Simulation summary

At the PBEsol level, Ga2AlN3 (space group P3m1) (at p = 16 GPa) shows a hole effective mass (harmonic mean over directions) of 0.666 m0.